{"compound": "Ga2KNaSe4", "space_group": "I422, #97", "method": "r2SCAN, of the electrons alone, at long wavelengths", "birefringence": 0.339, "refractive index": 2.348}
{"compound": "CuC4N3", "space_group": "Ima2", "method": "r2SCAN, of the electrons alone", "birefringence": 0.541, "refractive index": 2.016}
{"compound": "Ra2LaI2Br5", "space_group": "P21/m", "method": "r2SCAN, of the electrons alone", "birefringence": 0.096, "refractive index": 1.965}
{"compound": "CsPdTlAs2", "space_group": "Cmcm", "method": "r2SCAN, of the electrons alone, at long wavelengths", "birefringence": 1.097, "refractive index": 3.943}